Simulation summary

## PbSnO2 [P4mm], sheet, 2 layers
rev-vdW-DF2 results
mean distance to the nearest neighbour: 2.278 Å
height between the outermost atoms: 7.482 Å
mean spacing of the layers: 5.091 Å

## Ga3Al2As5 [Cm], Cd(Ga) center (site 1 of 3), 1 out of 9
PBEsol results
remark: doubtful
calculated widest gap near the Fermi level: 0.421 eV
observed: Al0.40Ga0.60As (alloy, F-43m): band gap = 1.92 eV (film, 296 K, band-edge photoluminescence peak energy, composition by AES)

## β′-MgAg
r2SCAN results
density of states within about 0.4 eV of the Fermi level: 0.272 states/eV per atom

## InGa2P3 [Cmc21]
r2SCAN results
lattice constant a: 3.939 Å
lattice constant b: 20.59 Å
lattice constant c: 6.501 Å
density: 4.375 g/cm³
mean distance to the nearest neighbour: 2.386 Å
shortest distance between two atoms: 2.353 Å

## cubic SrF2 [Fm-3m], (111) surface, 13.3 Å film
HSEsol results
calculated smallest direct gap: 8.384 eV

## ZrO2 [Pca21], (100) surface, 13.3 Å film
rigid-ion Morse (force field) results
remark: doubtful: this method may have relaxed the cell to another structure than the given one
surface energy: 2.02 J/m2
observed: ZrO2 (monoclinic, P21/c): mean surface energy = 2.9 J/m² (surface enthalpy, hydrated surface, averaged over facets, calorimetry on nanoparticles)

## BiSbSe2Te [R3m], sheet, layer count 1
r2SCAN+rVV10 results
energy of formation: -0.21 eV/atom

## PtMn [P4/mmm], (110) surface, 10.1 Å film
LDA results
remark: not the ground state
density of states within about 0.2 eV of the Fermi level: 0.704 states/eV per atom
spin polarisation near the Fermi level: -27.28 %
largest spin moment on one atom: 3.940 μB

## Si7C [P-4m2], neutral Vac(Si) center (site 3 of 4), 32-site supercell
PBEsol results
mean outward shift of the defect site's first shell of neighbours: -0.384 Å
largest shift of a host atom: 0.400 Å

## Ba3SrTa2O9 [P-3m1], neutral Vac(Ta) center, 30-site supercell
LDA results
net spin moment of the cell: 5 μB

## TaNbC2 [P4/mmm]
r2SCAN+SOC results
volume: 11.2 Å³/atom

## GaAlPSb [P3m1]
PBEsol results
bulk modulus: 62 GPa

## Pb2Si4C5Ge [Cm]
LDA results
remark: doubtful: a reported test of magnetic order or of stability may not show what is said of it
volume: 16.6 Å³/atom

## α-CsPbCl3
PBEsol results
mean electron mass: 0.25 m_e

## Hf2Zr3S10 [C2/m]
PET-OMAD-S+D3(BJ) (machine-learned potential) results
shear modulus (Hill average): 32.81 GPa
Young's modulus (Hill average): 80.57 GPa
Poisson's ratio (Hill average): 0.228

## In3Ga3Se4S2, sheet
r2SCAN results
remark: doubtful
electron affinity: 4.00 eV

## Cs2NaLiSiO4 [P1]
TPSS results
remark: doubtful: it includes the strain energy of another functional's geometry
energy of mixing from Cs2Li2SiO4 and Cs2Na2SiO4 in the P-1 structure: 18.15 meV/atom

## In4TeSe2S [Pm], sheet, layer count 1
PBE+D3(BJ) results
hole mass (harmonic mean over directions): 0.285 m_e

## MnFeTe2(11-20) surface [P-3m1], thickness t = 6.2 Å
PBE results
net moment: 1.63 μB/atom

## BaSrCuO3 [Pmmn], (100) surface, 7.4 Å film
vdW-DF2 results
remark: doubtful: it includes the strain energy of another functional's geometry
surface energy: 1.33 J/m2

## tetradymite-type Bi2SeTe2 [R-3m], sheet, 3 layers
r2SCAN results
electron affinity: 4.58 eV

## Pb2ZrNbO6 [Fm-3m]
PBEsol results
transverse speed of sound in a polycrystal: 2.559 km/s
elastic Debye temperature: 356.1 K

## LuCu5 [I-4m2], neutral Cu vacancy (16-fold site), under -2% of biaxial strain in the (001) plane, 24-atom cell
PBEsol results
density of states within about 0.4 eV of the Fermi level: 0.458 states/eV per atom

## Ge5Si7 [R3], neutral Vac(Ge) center (site 2 of 5), 24-site supercell
PBEsol results
mean outward shift of the defect site's first shell of neighbours: -0.400 Å
largest shift of a host atom: 0.433 Å

## In2GaAlO6 [R3], neutral Al(Ga) center, 40-atom host supercell, chemical potentials taken from the elemental phases
LDA results
remark: doubtful: it includes the strain energy of another functional's geometry
defect formation energy: -2.72 eV

## Mo4Se5S3 [Cm], sheet, 2L
r2SCAN+D3(BJ) results
remark: doubtful
ionization energy: 5.25 eV

## wurtzite GaP(10-10) surface, thickness t = 13.2 Å
PBEsol results
electron affinity: 4.07 eV
observed: GaP (F-43m): electron affinity = 4 eV (300 K)

## AgCuSn [I4/mmm]
PBE results
energy of formation: 0.04 eV/atom

## Sb6SSe2Te6 [Cm], sheet, layer count 1
PBE+D3(BJ) results
hole mass (harmonic mean over directions): 0.311 m_e

## In3P2As(010) surface [Imm2], thickness t = 12.6 Å
PW91 results
calculated band gap: 0.85 eV

## PbCdTe2 [R3m], sheet, layer count 1
vdW-DF-cx results
remark: doubtful: it includes the strain energy of another functional's geometry
energy of formation: -0.02 eV/atom

## GaAl3N4 [Pm], Sc(Al) center (site 2 of 3), 16.7% Sc doping
PBEsol results
lattice constant a: 5.099 Å
lattice constant b: 3.182 Å
lattice constant c: 5.494 Å
mean distance from the doped site to its 4 nearest neighbours: 2.036 Å
change in volume per atom: 4.237 %